Calculated properties

- AuFe2NaO4 (#164), temperature: 300, grain: 50: Boltzmann equation in PET-OMat, on a structure that the potential relaxed and DFT didn't κ_l,avg (grain size 50 nm, 300 K, MLIP-BTE) 6.10 W m-1 K-1
- Y4Ni3ZrO14 (R-3m), temperature: 300, grain: 50: Boltzmann equation in PET-MAD, on a structure that the potential relaxed and DFT didn't κ_l,avg (grain size 50 nm, 300 K, MLIP-BTE) 2.39 W m-1 K-1
- InAs (#61), temperature: 300, grain: 50: Boltzmann equation in PET-MAD, on a structure that the potential relaxed and DFT didn't κ_l,avg (grain size 50 nm, 300 K, MLIP-BTE) 2.73 W m-1 K-1
- SnScLi (#216), temperature: 300, grain: 50: Boltzmann equation in PET-MAD, on a structure that the potential relaxed and DFT didn't κ_l,avg (grain size 50 nm, 300 K, MLIP-BTE) 3.74 W m-1 K-1
- W6MgO12 (#146), temperature: 300, grain: 50: Boltzmann equation in PET-MAD, on a structure that the potential relaxed and DFT didn't κ_l,avg (grain size 50 nm, 300 K, MLIP-BTE) 3.05 W m-1 K-1
- In4ScCu6LuO12 (#162), temperature: 300, grain: 50: Boltzmann equation in PET-MAD, on a structure that the potential relaxed and DFT didn't κ_l,avg (grain size 50 nm, 300 K, MLIP-BTE) 4.59 W m-1 K-1
- Pt2Y2O5 (#84), temperature: 300, grain: 50: Boltzmann equation in PET-MAD, on a structure that the potential relaxed and DFT didn't κ_l,avg (grain size 50 nm, 300 K, MLIP-BTE) 3.53 W m-1 K-1
- FeOF (#187), temperature: 300, grain: 50: Boltzmann equation in PET-OMat, on a structure that the potential relaxed and DFT didn't κ_l,avg (grain size 50 nm, 300 K, MLIP-BTE) 9.74 W m-1 K-1